alpha-quartz GeO2 (P3121, trigonal), Vac_{O}-Al_{Ge} pair, energetically preferred configuration in each charge state; HSE (remark: not checked against measurements); relaxation volume in charge state +1 with the Fermi level at the valence band maximum: -12.5 Å3; defect relaxation volume in charge state +1 at EF = E_CBM: -3.5 Å3; formation energy shift per percent of tensile biaxial (001) strain, q = +1, at EF = EV: 78 meV/%; strain sensitivity of the defect formation energy under [100] uniaxial tensile stress, signed minimum over orientations (q = +1, Fermi level at VBM): -58 meV/%; max. dE_f/dε over orientations (uniaxial stress ∥ [100], tensile ε > 0, q = +1, EF = E_VBM): 89 meV/%
(0001) surface of hexagonal La2O3, initially bare, after adsorbing 11.6 HBr per square nanometre, removal of one surface atom as H2O(g), 1.20 nm² supercell; RPBE//r²SCAN+rVV10 (remark: not checked against measurements; a rebuilt layer, which a real surface needn't reach; an upper bound); energy cost of removal at the easiest site found, with any ligands abstracted from the surface: 0.56 eV
Zr(C2H4)I3 adsorbed on the ZrAl3(110) surface, D0₂₃ structure, Al-terminated; RPBE//rev-vdW-DF2 (remark: the same calculation in rev-vdW-DF2 missed its lab check); energy of formation from Zr(s), CH4(g), HI(g) and H2(g): -3.02 eV
amorphous Ga-Zn oxide (Ga:Zn = 2:1), Ga atom (bonded to 4 O; 3.51 Å from the defect) at an O vacancy holding two H (charge 0; as two H on metals; the missing O was bonded to 2 Ga and 2 Zn; nearest metals Zn at 1.7 Å, Ga at 2.0 Å, Ga at 2.2 Å, Zn at 2.4 Å and Zn at 3.5 Å); HSE06 on r²SCAN geometries (remark: such values missed their lab check; a learned potential made the glass); NQCC C_Q for Ga-71: -12.6 MHz